First-principles data

SrPd2Ga3 in P6/mmm
functional: LDA
cell volume per atom: 17.7 Å3/atom